Simulation summary

| Formula | Theory | Mean work function [eV] | Spread of the work function [meV] |
|---|---|---|---|
| ZrN (B₁) with N richness of 0.33 | PBE | 2.28 | 132 |